Calculated properties

According to AM05, Mg3Zn3S2Se2Te2 (space group P1, no. 1) (remark: doubtful: it includes the strain energy of another functional's geometry) has an enthalpy of mixing ΔH_mix from the Cm end members Zn3SSeTe and Mg3SSeTe of 21.41 meV atom⁻¹.

According to AM05, Mg5ZnS2Se2Te2 (space group P1, no. 1) (remark: doubtful: it includes the strain energy of another functional's geometry) has an enthalpy of mixing ΔH_mix from the Cm end members Zn3SSeTe and Mg3SSeTe of 15.59 meV atom⁻¹.